First-principles data

Si (elemental silicon), Pt-H pair (Pt_Si–Hᵢ), charge 0, spin 1/2, about Cs symmetry, nucleus: Si with 3 Si at 2.35 to 2.37 Å and 1 Pt at 2.38 Å, 2.38 Å from the atom with the most spin
functional: HSE06
remark: the isotropic part lacks core polarization
weakest principal silicon-29 hyperfine coupling: 18.1 MHz
²⁹Si principal hyperfine coupling constant (intermediate in magnitude): 18.9 MHz
²⁹Si principal hyperfine coupling constant of largest magnitude: 19.7 MHz

β-trisilicon tetranitride [P6₃/m], C-P pair (C_N–P_Si), charge -1, spin 1/2, on the N site with 3 Si at a mean 1.74 Å, about Cs symmetry, nucleus: Si with 4 N at 1.71 to 1.75 Å, 2.91 Å from the atom with the most spin, mean of 2 alike
functional: HSE06
remark: this charge is never the stable one; the isotropic part lacks core polarization
weakest principal silicon-29 hyperfine coupling: -11.4 MHz
²⁹Si principal hyperfine coupling constant (intermediate in magnitude): -12.1 MHz
²⁹Si principal hyperfine coupling constant of largest magnitude: -13.1 MHz

4H-SiC [P63mc], O on C's site next to interstitial O, 4H polytype, charge +1, spin 1/2, on the hexagonal site of C, about Cs symmetry, nucleus: Si with 3 C at 1.87 to 1.89 Å, with the most spin
functional: HSE06
remark: this charge is never the stable one; the isotropic part lacks core polarization
weakest principal silicon-29 hyperfine coupling: -409 MHz
²⁹Si principal hyperfine coupling constant (intermediate in magnitude): -413 MHz
²⁹Si principal hyperfine coupling constant of largest magnitude: -594 MHz

α-quartz silicon(IV) oxide [P3₂21], C at an interstitial site, charge +1, spin 1/2, about C1 symmetry, nucleus: Si with 3 O at 1.58 to 1.59 Å and 1 C at 2.00 Å, 2.64 Å from the atom with the most spin
functional: HSE06
remark: a lower, rearranged state exists; the isotropic part lacks core polarization
weakest principal silicon-29 hyperfine coupling: -143 MHz
²⁹Si principal hyperfine coupling constant (intermediate in magnitude): -143 MHz
²⁹Si principal hyperfine coupling constant of largest magnitude: -189 MHz